First-principles data

## (2×1) Si(100) with H on every dimer atom, one each, after 3.4 nm⁻² of the H is displaced by Br, removal of one surface atom as SiBr4(g), surface area of 1.18 nm² per cell
rev-vdW-DF2//r2SCAN+rVV10 results
remark: not checked against measurements; an upper bound
removal energy (at the easiest site found, with any ligands taken from the surface): 6.72 eV